Simulation summary

initially bare monoclinic WO3 (001) surface at a HF coverage of 5.5 nm⁻², 1.08 nm² supercell; r²SCAN+rVV10; mean net atomic charge (Bader) before modification, surface O that gains 3 added H neighbors -0.80 e; mean atoms-in-molecules (AIM) Bader charge after the modification for surface O having 3 added H in its coordination shell -1.22 e
gas-phase dissociative ionization e⁻ + Pt(CO)3(PMe3) → Pt(CO)3⁺ + PMe3 + 2 e⁻; B2GP-PLYP-D3(BJ)//ωB97X-D3(BJ) (remark: not checked against measurements); thermochemical threshold at 0 K 10.11 eV
threefold-coordinated Si with two C and one O neighbours near the SiO2/3C-SiC(001) interface, 0.8 Å into the 3C-SiC from interface 1, total charge 0, reaction: Si• + H2O → Si-OH + H; HSE06 (remark: one path at one site in one model; the bonds that change differ from those named; a higher saddle may be missing; not checked against measurements); forward activation energy 2.45 eV
S/Ir(100) with 13.6 S atoms nm⁻² adsorbed on the originally clean surface, removal of one surface atom as Ir(g), 1.18 nm² supercell; RPBE//r²SCAN+rVV10 (remark: not checked against measurements; a rebuilt layer, which a real surface needn't reach; an upper bound); removal energy of the most easily removed site found, with surface species providing any ligands 6.33 eV
Si(100)-(2×1), with one Cl on each dimer atom, one impact of a neutral 25 eV Xe atom, incident along the normal, aimed at a point 0.1 Å from the highest Si atom, on a line that passes 0.75 Å from Cl 1.9 Å above the top and 0.10 Å from Si at the top, slab at 0 K; r²SCAN+rVV10 on r²SCAN geometries (remark: not checked against measurements; one trajectory, not a mean); post-impact energy of the relaxed slab and all species leaving it, kinetic energy excluded, with respect to the original slab and the isolated projectile 5.04 eV
alpha-alumina in R-3c, Na_Al defect, q = +1, S = 3/2, approximately C3 symmetry; DD-PBE0 on HSE06 geometries (remark: the ground state is unsure); net spin magnetization summed over all Al sites -0.05 electrons; net spin magnetization summed over all Na sites 0.04 electrons; net spin magnetization summed over all O sites 3.00 electrons
In-Ga-O in the amorphous phase (In:Ga at. ratio 1:1), O atom (bonded to 2 In and 2 Ga at 1.88 to 2.26 Å), melt-quench model no. 8, without defects; LAK on r²SCAN geometries (remark: such values missed their lab check; a learned potential made the glass); ¹⁷O quadrupole coupling C_Q (eQV_zz/h) 2.17 MHz
In0.5Ga0.5As(110) + 12.3 Cl/nm² (adsorbed on the bare surface), reaction 1/2 Cl2(g) → Cl(surface), 1.46 nm² supercell; HSE06//r²SCAN+rVV10 (remark: r2SCAN+rVV10 missed its lab check on metals; a rebuilt layer, which a real surface needn't reach; the alloy is an ordered stand-in); integral reaction energy at this coverage, averaged from zero coverage -1.44 eV; average ΔE of reaction over the coverage range from 11.0 per nm² to the present coverage -1.20 eV
reaction [Ga(H2O)6]³⁺ + C7H4O3²⁻ ⇌ [Ga(C7H4O3)(H2O)4]⁺ + 2 H2O in aqueous solution, ligand, in any protonation state: salicylate; r²SCAN-D4/SMD//B3LYP-D4 with no outer waters (remark: the same calculation in ωB97M-V/SMD missed its lab check; the method's mean absolute error on like measurements is 10.1 log units); binding constant expressed as log10 K at 25 °C 34.5
bare zinc-blende ZnS(110), C atom (bonded to 3 H and Si; one of 3 alike) of intact adsorbed SiMe3Cl, surface coverage 0.82 nm⁻²; HSE06 ΔSCF on r²SCAN+rVV10 geometries (remark: its lab check passed, but had no case like this); C 1s core ionization energy (relative to the vacuum level of the surface with no adsorbate, calibrated using one experimental peak) 290.13 eV
zircon-type ZrSiO4, Ni_Si defect; DD-RSH-CAM (remark: this method missed its lab check); lowest thermodynamically stable charge state -2 e
α-cristobalite SiO2(101) with 4.9 single silanols per nm², band of the Si-O stretch of OH bonded to Si (mixed with the motion of the slab's own bonds; 4 modes per cell) at the reacting site before the step Mg-O-H* + HfCl4 → Mg-O-HfCl3* + HCl (earlier: MgCp2 binds at O-H and loses Cp as CpH, then H2O replaces the grafted group's Cp with OH, releasing CpH), 1.6 nm² cell; r²SCAN+rVV10 (remark: such values missed their lab check in r2SCAN+rVV10; other bonds also changed, which the equation doesn't show); harmonic vibrational frequency (intensity-weighted average) 907 1/cm; ω_harm (D in place of H) 908 1/cm
product-side complex on the gas-phase ligand-exchange pathway from Hf(CH3)2F2 + Al(CH3)3 to Hf(CH3)3F + Al(CH3)2F, multiplicity = 1; ωB97M-V//ωB97X-D3(BJ) (remark: not checked against measurements); enthalpy change from the free reactants at 298 K -77.8 kJ/mol
polar orthorhombic (Pca21) Hf0.5Zr0.5O2 with Y on 3.12% of the cation sites and P on 3.12% of the cation sites, stress-free, one quasi-random Hf15Zr15YPO64 cell; r²SCAN+rVV10; effective number of nearest neighbors of Y 6.7; d_mean(Y), bond length 2.265 Å; effective number of nearest neighbors of Hf 6.6; d_mean(Hf), bond length 2.124 Å; effective number of nearest neighbors of Zr 6.6; d_mean(Zr), bond length 2.141 Å
Sb substituting for the Si of a Si dangling bond with three N back-bonds near the interface of Si3N4 on the polar faces of Al0.25Ga0.75N, interface 2, Al0.25Ga0.75N (000-1) (N face)/amorphous Si3N4, d = 5.1 Å into the Si3N4; TASK (remark: one site in one model; one charge is only metastable; the glass itself may hold the carrier; involves a charge at which the stack's own anions bond to each other; the same calculation in HSE06 missed its lab check); (+2/+1) charge transition level above the VBM of Al0.25Ga0.75N 0.51 eV
MgZnO2 (Pmc21) with Zr on 3.12% of the Mg sites (6.6×10²⁰ cm⁻³), ordered alloy, periodic array of neutral dopants, at the undoped r2SCAN lattice, no spin-orbit coupling; LAK on r²SCAN geometries (remark: not checked against measurements); EF − EC 1.076 eV
adsorbate-free In2O3(111) (bixbyite), reaction InCl3(THF)* + THF(g) → InCl3(THF)2* at a top In atom (originally bonded to 5 O), 1.78 nm² supercell; r²SCAN+rVV10 (remark: not checked against measurements; a state may be metastable); ligand uptake energy (negative = exothermic) -0.97 eV
interstitial H near the interface of SiO2 on Si(001) (model 2), 7.0 Å into the Si from interface 2, bonded to 2 Si at charge +1, bonded to 1 Si at charge -1; r2SCAN (remark: one site in one model; a metastable level in HSE06; its depth differs with its charge; the same calculation in HSE06 missed its lab check); defect level (0/-1) above EV of silicon 0.54 eV
HCHO* → HCO* + H* on acac-precovered Mo(110) (2.3 acac/nm²), 1.75 nm² cell, acac: acetylacetonate; harmonic transition-state theory on optB88-vdW//rev-vdW-DF2 (remark: the same calculation in rev-vdW-DF2 missed its lab check on clean surfaces' barriers; the layer has a lower arrangement that the search missed; any barrier to entering the layer is left out); common logarithm of the reaction probability per surface collision from the gas phase at 300 °C, layer blocking not included 0.0
amorphous Al2O3 on amorphous InGaZn4O7, Al atom (bonded to 4 O at 1.82 to 2.09 Å and 1 Zn at 2.77 Å; 1.9 Å from the defect's centre; 0.1 Å into the amorphous InGaZn4O7 from the interface) at an O vacancy (charge 0; 0.1 Å into the amorphous Al2O3 from the interface) in a stack; r²SCAN ΔSCF on HSE06 geometries (remark: atoms' shifts narrowly missed their lab check; one small model of the interface; includes a wider rearrangement of the stack; the frozen core made Al's shifts 12% off in test molecules; includes this model's interface dipole); EB − ⟨EB⟩ for Al 2p (average taken inside the amorphous Al2O3 without the defect) -0.35 eV
zinc-blende GaP in F-43m, Rh on Ga's site; r2SCAN; Bader charge on Rh for defect charge state q = +2 0.03 e; Bader charge on Rh for defect charge state q = +1 0.03 e; Bader charge on Rh for defect charge state q = 0 -0.03 e
single F atom adsorbed on Mg(0001); r²SCAN+rVV10; dTS(ad–Mg), shortest, lowest-barrier hop 1.92 Å; adatom height at the transition state of the easiest hop, relative to the clean surface's outermost atom 1.08 Å; absolute Hirshfeld spin moment of the adatom at the saddle point of the easiest hop 0.00 μ_B
monoclinic ZrO2 in P21/c, Hg on Zr's site, charge -1, spin 1/2, about C1 symmetry, nucleus: O with 2 Zr at 2.01 to 2.10 Å and 1 Hg at 2.12 Å, 2.69 Å from the atom with the most spin; HSE06 (remark: this charge is never the stable one); isotropic hyperfine parameter a for ¹⁷O -51.4 MHz; ¹⁷O anisotropic HFCC A_aniso (A∥ = A_iso + 2A_aniso) -32.6 MHz; ¹⁷O quadrupole coupling constant -5.57 MHz; η_EFG 0.19; net unpaired spin inside the atomic Voronoi polyhedron 0.192 electrons; Ns↑ − Ns↓ in the atom's PAW sphere 0.008 electrons
complexation of aqueous RuO(OH)4 by C4H6O6 to form RuO2(C4H4O6)(H2O) plus 2 H2O, ligand, in any protonation state: L-tartrate; PBE0-D3(BJ)/SMD//B3LYP-D4 with no outer waters (remark: not checked against measurements, and ωB97M-V/SMD's mean absolute error on binding constants is 9.3 log units); log Keq at 25 °C 1.8
Ga-Zn-O in the amorphous phase (Ga:Zn at. ratio 1:5), Zn atom (bonded to 4 O; 3.74 Å from the defect) at interstitial H (charge -1; as H on metal; nearest metals Zn at 1.6 Å, Zn at 1.7 Å, Zn at 2.4 Å, Zn at 2.4 Å and Zn at 3.0 Å); r2SCAN (remark: such values missed their lab check; a learned potential made the glass; usually not the lowest form at this charge); ⁶⁷Zn NQCC (C_Q) 19.4 MHz; quadrupolar asymmetry 0.43
an extra Mo atom in amorphous Ta3N5, mean over cells' lowest sites; PBEsol on r²SCAN geometries (remark: not checked against measurements; a learned potential made the glass; charge or spin leaves the guest in some cells; a charge between them is left out, as it didn't stay on the guest); transition level ε(2+/0) measured from the VBM 1.08 eV
monoclinic HfO2 in P21/c, Y on Hf's site next to interstitial Cu, charge 0, atom: Y with 7 O at 2.17 to 2.33 Å, part of the defect; r2SCAN; ground-state partial charge on yttrium from Bader analysis 2.23 e
tetragonal PbTiO3 in P4mm, Sr on Ti's site, with the pure elements as reservoirs; rev-vdW-DF2 with HSE06 band edges (remark: not converged with the cell's size; not checked against measurements); defect formation energy with EF halfway between the VBM and CBM 3.21 eV; thermodynamically stable charge state at EF = E_VBM + Eg/2 -2 e
(2×1)-reconstructed bare diamond(100) surface with unbuckled dimers, C atom (in C2H3O2; bonded to 2 O and C, and to C of the surface) of reacted acetic acid (split into C2H3O2 (on C) and H (on C)), surface coverage 0.99 nm⁻²; HSE06 ΔSCF on r²SCAN+rVV10 geometries (remark: other products may be lower); C 1s core ionization energy (relative to the vacuum level of the surface with no adsorbate, calibrated using one experimental peak) 293.33 eV; C 1s relative binding energy (substrate line set to zero) 2.33 eV
one V atom on free-standing monolayer h-BN with a Stone-Wales defect, at the transition state for passing through; r²SCAN+rVV10 (remark: the atom heals the defect); h above the central plane of the sheet 1.66 Å; QTAIM charge of V 0.64 e; atomic moment of vanadium by Hirshfeld analysis 3.10 μ_B; total spin moment of the cell 3 μ_B; closest V–N distance 2.16 Å; closest V–B distance 2.16 Å
4H-silicon carbide, N_i–N_C pair, cubic-like C lattice site (k), N↑ − N↓ = 1 at charge +1 and 0 at charge 0 (moments in μB), local-minimum but not lowest-energy structure at charge 0; HSE06 (remark: it has rearranged away from the named sites); ΔQ in the one-dimensional configuration coordinate diagram (+1/0) 2.44 amu^½ Å; ΔR_max between charge states +1 and 0 0.34 Å
Ru(0001) fully covered with fcc-site H, C atom (in a molecule with no bond to the surface; bonded to H and 2 C; one of 5 alike) of intact adsorbed aniline, surface coverage 0.99 nm⁻²; r²SCAN+rVV10; bond length d(C-H) 1.09 Å; lower end of the C–C bond-length range 1.39 Å; C-C bond length (max) 1.40 Å; height above the topmost non-hydrogen atom of the adsorbate-free surface 3.6 Å